## (100) BaBi5 surface (space group Immm, orthorhombic), 5.1 Å thin film
r²SCAN+SOC results
work function: 3.61 eV

## (100) BaAu2ZnIn surface (space group I-4m2, tetragonal), 4.5 Å thin film
vdW-DF-cx results
work function: 2.75 eV